Simulation summary

Within hybrid DFT (HSE06), a (110) thin film of ordered MgZr0.5Ti0.5 (about 8 Å thick) is found to have a DOS near EF (about ±0.2 eV) of 0.711 states/eV per atom.

Within optB88-vdW, VW2CN2 (P-6m2, hexagonal) is found to have a DOS near EF (about ±0.2 eV) of 0.339 states/eV per atom.

Within hybrid DFT (HSE06), the (110) surface plane of B2 YAl (12.6 Å film) is found to have a DOS near EF (about ±0.2 eV) of 0.333 states/eV per atom.

The (100) surface plane of Ca2Au2Cu (Immm, orthorhombic) (6.3 Å film) was studied in DFT (r2SCAN) (remark: doubtful), where its DOS near EF (about ±0.2 eV) equals 0.605 states/eV per atom.

Within MVS, a (010) film of MgSc3Zn (about 10 Å thick ({001} on the underlying tetragonal axes)) is found to have a DOS near EF (about ±0.2 eV) of 1.001 states/eV per atom.

Within DFT (r2SCAN), the (11-20) surface of RuIrPd (P3m1) (5.4 Å film) is found to have a DOS near EF (about ±0.2 eV) of 1.277 states/eV per atom.

Within PBEsol+SOC, Tb2Ni2Sn (P4/mbm) is found to have a DOS near EF (about ±0.2 eV) of 3.404 states/eV per atom, a maximum site-projected spin moment of 5.727 Bohr magnetons and a magnitude of the largest atomic orbital magnetic moment of 1.630 Bohr magnetons.

A (11-20) thin film of LaScSe2 (about 12 Å thick (on the ordered crystal's own axes)) was studied in MGGAC, where its DOS near EF (about ±0.2 eV) equals 0.484 states/eV per atom.